Computed values

- AgVF7 (space group Imma): DFT-r2SCAN site magnetic moment (max.) 0.46 Bohr magnetons, μ_0M_s 0.00 T, E(lowest non-FM order) − E(FM) -73 meV per magnetic atom
- Na2Ba2GaGe2 (space group C2/m): DFT-r2SCAN computed band gap 0.0 eV
- BaTcO3 (space group P63mc): DFT-r2SCAN computed band gap 1.4 eV
- Nb4BeSi (space group P4/mcc), (100) surface: DFT-r2SCAN E_vac − E_F 4.3 eV
- BiSb2Se5 (space group P-3m1): r2SCAN+rVV10 density 6.40 g/cm^3, formation energy with respect to competing phases 32 meV atom⁻¹, atomization energy per atom 2.99 eV atom⁻¹
- Fe11Co2Pd3 (space group Pm-3m), (310) surface: DFT-r2SCAN γ_surf 2.4 J/m2
- K2Li2Ti3Te6 (space group R-3m): DFT-r2SCAN (remark: the magnetic order is undecided) magnetic moment per atom 0.3 Bohr magnetons per atom
- Mn2SiN3 (space group Cmc2_1): DFT-r2SCAN cell volume per atom 11 Å3/atom
- LiBaBiIrO6 (space group Cm): DFT-HSE06 computed min. direct gap 1.84 eV, density 7.65 g/cm^3, formation energy with respect to competing phases -1 meV atom⁻¹
- CaMn2F6 (space group Immm): r2SCAN+U heat of formation -3.4 eV atom⁻¹
- NiCoScF7 (space group Cc): r2SCAN+U+rVV10 site magnetic moment (max.) 2.61 Bohr magnetons, μ_0M_s 0.00 T, E(lowest non-FM order) − E(FM) -9 meV per magnetic atom
- CrCl2 (space group P21/c): r2SCAN+rVV10 heat of formation -1.4 eV atom⁻¹ [experimental value: CrCl2 (Pnnm): formation enthalpy = -395 kJ/mol (standard enthalpy)]
- Ca3PtAs2 (space group Pnma): DFT-r2SCAN cell volume per atom 24 Å3/atom
- Th2Mn3Si (space group R-3m): DFT-r2SCAN shear modulus 46 GPa, elastic modulus (E) 113 GPa
- Ni6Ir (space group Cmcm): DFT-r2SCAN heat of formation 0.0 eV atom⁻¹
- PaMn2Al2 (space group I4/mmm): DFT-r2SCAN density 7.05 g/cm^3, formation energy with respect to competing phases 192 meV atom⁻¹, atomization energy per atom 4.11 eV atom⁻¹, total density of states (TDOS) at E_F 1.21 per eV per atom
- InSnSiN3 (space group P3m1): r2SCAN+rVV10 magnetic moment per atom 0.0 Bohr magnetons per atom
- ZrCo3Ge3 (space group R-3m): DFT-r2SCAN heat of formation -0.2 eV atom⁻¹
- Ti3NbAs5 (space group Cc): r2SCAN+rVV10 magnetic moment per atom 0.0 Bohr magnetons per atom
- Be2(BO3)(OH) (space group C2): r2SCAN+rVV10 density 2.12 g/cm^3, atomization energy per atom 5.99 eV atom⁻¹ [experimental value: Be2(BO3)(OH) (hambergite, Pbca): density = 2.37 g/cm³]
- Ba2VP4 (space group I-42d): DFT-r2SCAN B_0 43 GPa
- Sr3MnO5 (space group P4cc): r2SCAN+U (remark: the magnetic order is undecided) magnetic moment per atom 0.3 Bohr magnetons per atom
- AgCuAl2S4 (space group I-4): r2SCAN, at 300 K with vibrations mean atomic volume at T = 300 K (r²SCAN, lattice vibrations included) 19.94 Å3/atom
- Cr5ZnN2 (space group C2/m): DFT-r2SCAN density 6.18 g/cm^3, formation energy with respect to competing phases 104 meV atom⁻¹, atomization energy per atom 3.91 eV atom⁻¹, total density of states (TDOS) at E_F 0.33 per eV per atom
- Zn2FeScO5 (space group P3m1): r2SCAN+U heat of formation -2.3 eV atom⁻¹
- Hf2TaC3 (space group P6_3/mmc): DFT-r2SCAN density 13.28 g/cm^3, atomization energy per atom 8.18 eV atom⁻¹, total density of states (TDOS) at E_F 0.469 per eV per atom
- Bi2MnO6 (space group P312): DFT-HSE06 computed min. direct gap 2.21 eV
- TiIr2O6 (space group Pnnm): DFT-r2SCAN (remark: the magnetic order is undecided) site magnetic moment (max.) 0.26 Bohr magnetons, μ_0M_s 0.00 T, spin polarization ratio at the Fermi energy (absolute value) 0.00 %, E(lowest non-FM order) − E(FM) -3 meV per magnetic atom
- MnAlBO5 (space group Pnma): r2SCAN+U heat of formation -2.5 eV atom⁻¹
- MoOCl2 (molybdenum oxydichloride) (space group C2/m), (100) surface: r2SCAN+rVV10 E_vac − E_F 5.0 eV
- Ti3Nb2Sb (space group P321): DFT-r2SCAN heat of formation -0.3 eV atom⁻¹
- Sr3Ca3Al4Te2O18 (space group P321), (10-10) surface: DFT-r2SCAN γ_surf 1.2 J/m2